Calculated properties

tetragonal ZrO2 (100), 14.3 Å film | MACE-MPA-0 (machine-learned potential) | surface energy σ 0.80 J m-2; vs observed: ZrO2 (tetragonal, P42/nmc): mean surface energy 0.9 J/m² (powder, nanostructure, surface enthalpy, nanocrystalline, area from XRD crystallite size, oxide melt solution calorimetry)
ordered PbS0.5Se0.5, atomically thin sheet | DFT-HSE06 (remark: doubtful) | IP 4.74 eV
tantalum chromium carbide TaCrC2 in P-6m2 | PET-OMAD-S (machine-learned potential) | average volume per atom 11.4 Å³ per atom
ordered ZnS0.5Se0.5 in Cm | PBEsol0 | computed Eg 2.80 eV
hafnium tantalum carbide HfTa4C5 in C2/m, (100)-oriented surface, 4.6 Å film | DFT-PBEsol | mean NN distance 2.042 angstrom | slab thickness between the outermost nuclei 3.493 angstrom | minimum interatomic distance 1.989 angstrom
ZrTi4N5 in C2/m, Sn substituting for Ti (site 2 of 2), 1 in 12 | DFT-r2SCAN | lattice constant a 10.19 angstrom | b-axis lattice constant 3.069 angstrom | c 7.538 angstrom | average bond length at the dopant site (6 nearest neighbors) 2.170 angstrom | relative variation of the volume per atom 2.211 %
ordered In0.25Ga0.75Se in P3m1, In-site Pb, 1 in 4 | PBE+D3(BJ) (remark: doubtful: the moment doesn't fit the electron count, so bands are partly filled on this k-mesh) | net magnetic moment of the simulation cell (spin only) 0.667 Bohr magnetons | largest local magnetic moment (spin contribution) 0.104 Bohr magnetons
zinc selenide ZnSe, (110)-oriented slab, about 8 Å thick, with Te for the outermost Se | DFT-PBEsol | CBM depth below vacuum 3.38 eV
beryllium zinc oxide BeZnO2 in I-42d, (110)-oriented surface, 7.6 Å film | DFT (LDA) | IP 6.68 eV
ruthenium cobalt silicide RuCoSi2 in P21, (001)-oriented surface, 13.7 Å film | DFT-PBEsol | surface energy σ 2.11 J m-2
CuPt-ordered In2PAs in R3m, (11-20) surface, 6.3 Å film | PET-MAD-S 1.6 (machine-learned potential) | surface energy σ 0.69 J m-2
Zr4AgCu intermetallic in C2/m | DFT-PBEsol | minimum interatomic distance 2.852 angstrom